CoSe (P63/mmc) | DFT-PBEsol | ab-plane electron-phonon resistivity at room temperature 33.89 uOhm cm | phonon resistivity ρph parallel to c at room temperature 26.35 uOhm cm | electron-phonon mass enhancement parameter λ 0.663 | electronic MFP λe (T = 300 K) 2.768 nm